First-principles data

Sc₃As₂S (No. 71) by DFT (PBEsol) → calculated energy band gap 0.00 eV
Ti₃AlN (No. 63) by r2SCAN meta-GGA → D_calc 4.44 g/cc, energy relative to the most stable decomposition products -26 meV atom⁻¹, cohesive energy Ec 5.57 eV/atom, electronic density of states at the Fermi level N(EF) 0.55 per eV per atom
Bi2OS2 (C2/m) by AMSET without the carriers' screening of phonons (r2SCAN's bands fitted to HSE06's, with spin-orbit coupling) → ratio of POP to total scattering rate for electrons in the pristine crystal at T = 600 K 90 %, n-type power factor anisotropy at 600 K (AMSET, best-axis peak over worst-axis value at the same doping) 1000, AMSET power factor at 600 K and optimal electron doping along the most favourable axis 22.9 μW/(cm K²), σ (AMSET, ne = 10¹⁹ cm⁻³, T = 600 K) 16 S/cm, AMSET carrier mobility at an n-type doping level of 10¹⁹ cm⁻³ and T = 600 K 10 cm²/Vs
MgNi₆ZnN₂ (No. 225) by linear response in PBEsol → electron-phonon mass enhancement parameter λ 1.52
BaRh₂Si₂ (No. 14) by r2SCAN meta-GGA → bulk modulus K 111 GPa
BiInTe (P-3m1) by HSE06 hybrid DFT → cell volume per atom 37.8 A^3/atom
β-NiUO₄ by r2SCAN+U → highest magnetic moment on any atom 1.69 μB, magnetization 0.00 T, E(lowest non-FM order) − E(FM) -3 meV per magnetic atom
La₃AgSnSe₇ (No. 173) by r2SCAN+rVV10 → lattice thermal conductivity along the a axis at 300 K from the Boltzmann transport equation with r2SCAN 1.00 W/(m K), lattice thermal cond. κ_latt ∥ b (T = 300 K, r2SCAN, Boltzmann eq.) 1.00 W/(m K), κph ∥ c (300 K, BTE, r2SCAN) 1.44 W/(m K), thermal-conductivity-weighted median phonon mean free path at 300 K from r2SCAN BTE calculations 24.6 nm, lattice contribution to the thermal conductivity at 300 K (directional average, single isotope per element, r2SCAN + BTE) 1.16 W/(m K), proportion of heat-carrying phonon scattering due to four-phonon interactions in an r2SCAN BTE calculation at 300 K 9.8 %
MgGa₂Te₂Se₂ (No. 5) by HSE06 hybrid DFT → calculated minimum direct band gap 2.32 eV, calculated fundamental gap including spin–orbit effects 2.14 eV, D_calc 4.68 g/cc, energy relative to the most stable decomposition products 26 meV atom⁻¹
Ba4LaO5 (I4) by r2SCAN+rVV10 → net magnetization 0.00 μB/atom
Gd₂MoO₆ (No. 15) by r2SCAN+U, with HSE06's ε∞ → maximum phonon frequency ω_max at Γ (with NAC) 880 cm^-1
Cs₈NaAu₆ (No. 148), (0001)-oriented surface by DFT (PBEsol) → surface energy per unit area 0.09 J/m^2
CuHgMn₂O₆ (No. 12) by HSEsol → E_form -1.25 eV/atom
zincblende BP by Boltzmann equation in r2SCAN → proportion of κL due to wave-like phonon tunnelling at 300 K (Boltzmann equation, r2SCAN) 0.00 %, max/min LTC anisotropy at 300 K (DFT-r2SCAN + BTE) 1.00, lattice thermal conductivity along the least conductive direction at 300 K (BTE, r2SCAN) 470.26 W/(m K), r2SCAN BTE mode-averaged phonon linewidth normalized by frequency at 300 K 0.10 %, lattice thermal conductivity (κxx + κyy + κzz)/3 at 300 K in r2SCAN 470.3 W/(m K); vs expt.: thermal conductivity = 490 W/(m K)
double perovskite Sr₂CuTeO₆ by r2SCAN+U with independent particles and r2SCAN+U's gap, where absorption reaches 1 per μm (remark: by direct transitions alone, 0.20 eV above the indirect gap) → absorption onset (α = 1 μm⁻¹) 2.26 eV
Li4GaCr3O8 (P2/m) by r2SCAN+U → E_form -2.37 eV/atom
La₃SCl₃ (No. 214) by r2SCAN+rVV10 → net magnetization 0.00 μB/atom
Zr₅CSb₃ (No. 193) by r2SCAN meta-GGA → cell volume per atom 20.0 A^3/atom
wurtzite-derived MgGeN₂ by an optimally tuned hybrid (PBE-based) → tuned short-range exact-exchange mixing parameter 24.5 %, quadratic spread of the Wannier function used to tune the functional 1.35 Å²
Ag₂CdGeTe₄ (No. 82) by r2SCAN meta-GGA → r2SCAN Boltzmann-transport lattice thermal conductivity κl along the best-conducting direction at 300 K 1.11 W/(m K), lattice contribution to the thermal conductivity at 300 K (directional average, single isotope per element, r2SCAN + BTE) 1.10 W/(m K), proportion of heat-carrying phonon scattering due to four-phonon interactions in an r2SCAN BTE calculation at 300 K 27.4 %, thermal-conductivity-weighted median phonon mean free path at 300 K from r2SCAN BTE calculations 61.5 nm, lattice thermal conductivity along the a axis at 300 K from the Boltzmann transport equation with r2SCAN 1.08 W/(m K), lattice thermal cond. κ_latt ∥ b (T = 300 K, r2SCAN, Boltzmann eq.) 1.08 W/(m K)
YIn₂Sn (No. 123) by r2SCAN, from the optical spectrum → Drude plasma frequency 6.77 eV
Ti₄Se (No. 13) by r2SCAN meta-GGA → D_calc 4.85 g/cc, energy relative to the most stable decomposition products 238 meV atom⁻¹, cohesive energy Ec 4.58 eV/atom, electronic density of states at the Fermi level N(EF) 0.77 per eV per atom
BiScTe₃ (No. 160) by r2SCAN meta-GGA → net magnetization 0.00 μB/atom
Mg₄TeSe₂S (No. 115), (100)-oriented surface by r2SCAN+rVV10 → surface energy per unit area 0.59 J/m^2
BaSF (No. 12), gap: HSE06 by the Bethe-Salpeter equation (on r2SCAN's bands) → Eb^BSE (lowest singlet exciton) 1.666 eV, first bright exciton energy above S1 1286 meV, offset above S1 of the lowest singlet exciton that is not optically dark 0.000 meV, E(S1) − E(T1) 674.5 meV
hexagonal GaS by phonons at Γ and the response to a field (r2SCAN+rVV10) → static relative permittivity supplied to AMSET 8.0, effective energy of the polar optical phonons 44 meV
Ta₃B₄ (No. 71) by r2SCAN meta-GGA → net magnetization 0.00 μB/atom
Mg₆VO₈ (No. 225) by HSE06 hybrid DFT → highest Γ-point phonon frequency without LO–TO splitting (HSE06) 676 cm^-1, HSE06 integrated intensity of the strongest infrared band 5028 km/mol per formula unit, ΣI_IR/V (all modes, HSE06) 69.34 km/mol per Å³, HSE06 IR intensity ratio I_max/ΣI 49 %, strongest IR-active phonon frequency from the HSE06 hybrid functional 400 cm^-1
Mg₃Nb₂O₈ (No. 64) by r2SCAN meta-GGA → D_calc 4.12 g/cc, energy relative to the most stable decomposition products 46 meV atom⁻¹, cohesive energy Ec 6.09 eV/atom
K₂GeAs₂ (No. 72) by MPB, on r2SCAN with the gap of HSE06 → minimum pitch between two waveguides at 1310 nm 1213 nm
GdAgTe₂ (No. 113) by HSE06 hybrid DFT → calculated energy band gap 1.55 eV
Ta3VSe6 (P6322) by r2SCAN+rVV10 (remark: the magnetic order is undecided) → net magnetization 0.00 μB/atom